crystal, space group, system, theory, remark, result, experimental value
Ti4H5 (titanium hydride), "P-42m, No. 111", -, revTPSS, -, density of states within about 0.4 eV of the Fermi level 0.527 states/eV per atom, -
PtNiSi2 (platinum nickel silicide), "Pmn2_1, No. 31", "(1 0 0) surface plane, 3.5 Å film", PBEsol, -, surface energy 1.87 J/m², -
orthorhombic lanthanum dititanate, "Cmc2_1, No. 36", "neutral O self-interstitial, 44-atom cell, from the pure elements", SevenNet-l3i5 (machine-learned potential), -, formation energy 1.10 eV, -
ordered Ga1.5Al4.5O8N, "P1, No. 1", close pair, LDA, -, net spin moment of the cell 2 μB; largest spin moment on one atom 0.965 μB, -
W-Mo compound WMo2, "Fmmm, No. 69", "(0 0 1) surface plane, 20.0 Å film", PBEsol, -, density of states within about 0.2 eV of the Fermi level 0.714 states/eV per atom, -
Li2NbSbO6, "R-3, No. 148", "neutral Sb vacancy, 40-atom cell", PBE, "doubtful: the moment doesn't fit the electron count, so bands are partly filled on this k-mesh", net spin moment of the cell 3.975 μB; largest spin moment on one atom 0.849 μB, -
K-Co-In compound KCo2In9, "P6/mmm, No. 191", "neutral Co vacancy, 24-atom cell, from the pure elements", r²SCAN, doubtful, formation energy 0.43 eV, -
B1 indium monophosphide, -, "(1 1 0) surface plane, 9.7 Å film", rev-vdW-DF2, -, density of states within about 0.2 eV of the Fermi level 0.551 states/eV per atom, -
FeSi-type RuSi, P213, -, AM05, doubtful: it includes the strain energy of another functional's geometry, formation energy -0.73 eV per atom, RuSi (phase not stated): formation enthalpy = -67 kJ/mol (298 K)
ordered Sn0.25Ge0.75, "C2/m, No. 12", "(0 0 1) surface plane, 21.5 Å film, hydrogen-capped", PBE, -, work function 4.06 eV, -
CoNi2Cu, Pmm2, -, PBEsol, -, magnetic moment 0.68 μB per atom, -
TaN (tantalum(III) nitride), -, "(10-10)-cut slab, about 7 Å thick, with V for the outermost Ta", LDA, -, work function 4.23 eV, -
LiBeBO3, P-1, "(010) surface, 4.0 Å film", HSE06@PBE, -, calculated band gap 5.97 eV, -
CuAlCr4S8 (copper aluminum chromium sulfide), "I-4m2, No. 119", "Mn atom occupying a Cr lattice site, 1 in 8", PBE, -, lattice constant a 7.025 Å; lattice constant c 9.924 Å; mean distance from the doped site to its 6 nearest neighbours 2.368 Å; change in volume per atom -1.006 %, -
Ti3CN2, "P-3m1, No. 164", "(10-10) surface plane, 7.9 Å film", PBE, -, work function 3.89 eV, -
In2MoO6 (indium molybdenum oxide), "P4_2/mnm, No. 136", "(0 0 1) surface plane, 19.3 Å film", r²SCAN, -, surface energy 1.37 J/m², -
Zr2Ti2CN3, "R-3m, No. 166", "H atom occupying a N lattice site (next to 3 Ti and 3 Zr), 1 in 12", PBEsol, -, substitution energy 2.21 eV, -
Ca2Pb3Sb3 (calcium lead antimonide), "P-4m2, No. 115", -, r²SCAN, doubtful: it includes the strain energy of another functional's geometry, formation energy -0.41 eV per atom, -
B1 magnesium monoxide, -, "(0 0 1) surface plane, 17.0 Å film", HSE06@PBE, -, calculated smallest direct gap 5.147 eV, "bulk MgO (rock salt, Fm-3m): band gap = 7.7 eV"
GeSi2N4, P21/m, "neutral Ge vacancy, 28-atom cell, from the pure elements", PET-OMat-S (machine-learned potential), -, formation energy 8.77 eV, -
In5AlN6 (indium aluminum nitride), "P3m1, No. 156", "neutral In vacancy (site 1 of 5), 36-atom cell", r²SCAN, -, mean outward shift of the defect site's first shell of neighbours 0.207 Å; largest shift of a host atom 0.213 Å, -
Ti2CO, R-3m, "(11-20) surface, 4.5 Å film", LDA, -, work function 3.63 eV, -
NbSSe, P-3m1, "W substituting for Nb, 1 in 8", rev-vdW-DF2, -, lattice constant a 3.371 Å; lattice constant c 12.30 Å; mean distance from the doped site to its 6 nearest neighbours 2.499 Å; change in volume per atom -0.537 %, -
ordered MnP0.5As0.5, "Pmc2_1, No. 26", "(0 1 0) surface plane, 11.8 Å film", PBEsol, -, surface energy 2.20 J/m², -
ordered Ga0.5Al0.5Sb, "R3m, No. 160", "(11-20) surface plane, 8.7 Å film", revPBE+D3(BJ), -, calculated band gap 0.71 eV, -
Hf2ZrTiNb2N6, C2, -, SCAN, doubtful: it includes the strain energy of another functional's geometry, formation energy -1.71 eV per atom, -
Ge3H, -, "2D sheet, with Cl for the outermost H", MS2, -, electron affinity 5.50 eV, -
Nb-Mo compound NbMo2, "P-3m1, No. 164", "neutral antisite Mo on the Nb sublattice, 27-atom cell", r²SCAN, -, density of states within about 0.4 eV of the Fermi level 0.531 states/eV per atom, -
Sc3Ga5BAl3N12, "P31m, No. 157", -, MACE-MPA-0 (machine-learned potential), -, shear modulus (Hill average) 54.96 GPa; Young's modulus (Hill average) 147.6 GPa; highest zone-centre vibration of the computed cell 745.8 cm⁻¹; energy of mixing from ScGa2AlN4 and ScB2AlN4 in the P3m1 structure -0.299 meV/atom; Poisson's ratio (Hill average) 0.342; longitudinal speed of sound in a polycrystal 7.154 km/s, -
K2MgNiF6 (potassium magnesium nickel fluoride), "P4/mmm, No. 123", -, PBEsol, -, largest spin moment on one atom 1.716 μB; energy of mixing from KNiF3 and KMgF3 in the Pm-3m structure -5.912 meV/atom, -
CoAu3Cu2Sn6, P-3m1, -, r²SCAN, -, density of states within about 0.4 eV of the Fermi level 0.406 states/eV per atom, -
ordered ZnS0.5Se0.5, "P3m1, No. 156", -, HSE06@PBE, -, calculated band gap 2.39 eV, -